{"compound": "a-MoO₃ (4.1 OH/nm², model of Mo native oxide) vs. a-SiO₂ (4.1 OH/nm²)", "system": "initial uptake of bis(cyclopentadienyl)ruthenium with no inhibitor, p_precursor = 10 Pa", "method": "transition-state theory on HSE06-D3(BJ)//r2SCAN+rVV10 (no better than guessing on published processes)", "remark": "r2SCAN+rVV10 missed its lab check on sticking probabilities; first steps on ideal surfaces, not a film's selectivity; one patch of a glass that a learned potential made; the limits are for a further step that takes 1 s or no time; the slab has a lower form; this approach missed its lab check on selectivity; uptake on oxidised Mo is rough", "lower-bound log₁₀ uptake-rate ratio, oxidised Mo/SiO₂, at 150 °C": 6.6, "lower-bound log₁₀ uptake-rate ratio, oxidised Mo/SiO₂, at 250 °C": 4.5, "log10(rox-Mo/r_SiO₂) upper bound (150 °C)": 18.2, "log10(rox-Mo/r_SiO₂) upper bound (250 °C)": 14.7}